First-principles data

reaction MoO2F2(g) + H2O(g) → Mo(s) + 3/2 O2(g) + 2 HF(g); rev-vdW-DF2 (remark: this method missed its lab check, putting depositions too far uphill); ΔE_rxn (electronic) 7.70 eV; reaction Gibbs energy at 200 °C with all gaseous species at partial pressures of 1 bar 6.73 eV; reaction Gibbs energy at 300 °C with all gaseous species at partial pressures of 1 bar 6.54 eV; reaction Gibbs energy at 400 °C with all gaseous species at partial pressures of 1 bar 6.35 eV
reaction Ta((CH3)3CN)(N(CH3)2)3(g) + 6 Al(CH3CH(CH2)CH3)3(g) → Al3Ta(s) + 3 Al(CH3CH(CH2)CH3)2(N(CH3)2)(g) + (CH3)3CNH2(g) + 5 CH3CH(CH3)CH3(g) + 7 CH3C(CH2)CH3(g); r2SCAN+rVV10//rev-vdW-DF2 (remark: this method missed its lab check, putting depositions too far uphill); ΔE_rxn (electronic) -0.47 eV; reaction Gibbs energy at 200 °C with all gaseous species at partial pressures of 1 bar -7.21 eV; reaction Gibbs energy at 300 °C with all gaseous species at partial pressures of 1 bar -8.54 eV; reaction Gibbs energy at 400 °C with all gaseous species at partial pressures of 1 bar -9.85 eV
reaction Ru(CH2CHCHCH2)(PhEt)(g) + 16 CH3CH2OH(g) → Ru(s) + 16 CH3CHO(g) + 12 CH4(g), PhEt: ethylbenzene; optB88-vdW//rev-vdW-DF2 (remark: this method missed its lab check, putting depositions too far uphill); ΔE_rxn (electronic) 0.41 eV; reaction Gibbs energy at 200 °C with all gaseous species at partial pressures of 1 bar -9.66 eV; reaction Gibbs energy at 300 °C with all gaseous species at partial pressures of 1 bar -11.35 eV; reaction Gibbs energy at 400 °C with all gaseous species at partial pressures of 1 bar -13.04 eV
IrF₆ (g) + 3 HCOOH (g) = Ir (s) + 3 CO₂ (g) + 6 HF (g); optB88-vdW//rev-vdW-DF2 (remark: this method missed its lab check, putting depositions too far uphill); ΔE_rxn (electronic) -5.69 eV; reaction Gibbs energy at 200 °C with all gaseous species at partial pressures of 1 bar -9.04 eV; reaction Gibbs energy at 300 °C with all gaseous species at partial pressures of 1 bar -9.69 eV; reaction Gibbs energy at 400 °C with all gaseous species at partial pressures of 1 bar -10.35 eV
reaction Rh(hfac)(CO)2(g) + 7/2 O3(g) → Rh(s) + 5/2 CF2O(g) + 1/2 CO2(g) + 4 CO(g) + 7/2 O2(g) + HF(g), hfac: hexafluoroacetylacetonate; RPBE//rev-vdW-DF2 (remark: this method missed its lab check, putting depositions too far uphill); ΔE_rxn (electronic) -9.61 eV; reaction Gibbs energy at 200 °C with all gaseous species at partial pressures of 1 bar -15.15 eV; reaction Gibbs energy at 300 °C with all gaseous species at partial pressures of 1 bar -16.23 eV; reaction Gibbs energy at 400 °C with all gaseous species at partial pressures of 1 bar -17.30 eV
reaction RuH2(PF3)4(g) + 3/2 [Al(CH3)2Cl]2(g) + 1/2 H2(g) → RuAl(s) + 2 Al(CH3)3(g) + 4 PF3(g) + 3 HCl(g); r2SCAN+rVV10//rev-vdW-DF2 (remark: this method missed its lab check, putting depositions too far uphill); ΔE_rxn (electronic) 7.63 eV; reaction Gibbs energy at 200 °C with all gaseous species at partial pressures of 1 bar 2.77 eV; reaction Gibbs energy at 300 °C with all gaseous species at partial pressures of 1 bar 1.85 eV; reaction Gibbs energy at 400 °C with all gaseous species at partial pressures of 1 bar 0.94 eV
net deposition reaction W(CH₃)₆ (g) + 2 SiH₄ (g) -> WSi₂ (s) + 4 H₂ (g) + 6 CH₃ (g); optB88-vdW//rev-vdW-DF2 (remark: this method missed its lab check, putting depositions too far uphill); ΔE_rxn (electronic) 6.54 eV; reaction Gibbs energy at 200 °C with all gaseous species at partial pressures of 1 bar 1.23 eV; reaction Gibbs energy at 300 °C with all gaseous species at partial pressures of 1 bar 0.27 eV; reaction Gibbs energy at 400 °C with all gaseous species at partial pressures of 1 bar -0.69 eV
reaction 23 NiSi(s) + Ni(Me-amd)2(g) → 12 Ni2Si(s) + Si3N4(s) + 8 SiC(s) + 9 H2(g), Me-amd: N,N'-dimethylacetamidinate; r2SCAN+rVV10//rev-vdW-DF2 (remark: this method missed its lab check, putting depositions too far uphill); ΔE_rxn (electronic) -9.90 eV; reaction Gibbs energy at 200 °C with all gaseous species at partial pressures of 1 bar -15.35 eV; reaction Gibbs energy at 300 °C with all gaseous species at partial pressures of 1 bar -16.11 eV; reaction Gibbs energy at 400 °C with all gaseous species at partial pressures of 1 bar -16.86 eV